Calculated properties

1. Ni2Pt3Ti5Ge5 (C2, No. 5): r²SCAN average volume per atom 16.5 Å³/atom
2. Bi4Te4SeS (P2/m), -1.5% uniaxial strain along [010]: GFN1-xTB (tight binding) (remark: doubtful: it relaxed to a cell whose proportions differ from the given one's by over 8%) energy difference ΔE with respect to the unstrained lattice 0.663 meV/atom, axial stress under uniaxial loading (tensile positive) -0.509 GPa
3. Al2S3 (dialuminum trisulfide) (I41md, No. 109), on the lattice of Al2Se3: DD-r²SCANH calculated electronic band gap 5.16 eV [lab value: unstrained Al2S3 (α, P61): band gap 4.1 eV (300 K)]
4. WTi2S4Se2 (Cm, No. 8): r²SCAN+D3(BJ) formation energy from the elements -1.16 eV atom⁻¹
5. Pd5Ag2Cu2Sn3 (Imm2): GGA-PBEsol average volume per atom 15.9 Å³/atom
6. Pd6Si (P4/mmm, No. 123): r²SCAN average volume per atom 15.1 Å³/atom
7. Pd2CuSn (Fm-3m), at 4 GPa: GGA-PBEsol average volume per atom 14.8 Å³/atom
8. Mg2Hg3ZnS6 (P3m1), at 2 GPa: MACE-MPA-0+D3(BJ) (machine-learned potential) average volume per atom 22.9 Å³/atom